Within MACE-MPA-0 (machine-learned potential), Cs2Ge2Cl3I3 in #115 is found to have a volume of 37.5 Å³/atom.

MgY2O4 in #139 was studied in DFT-PBEsol (remark: doubtful), where its hole mass (harmonic mean over directions) equals 1.040 m_e.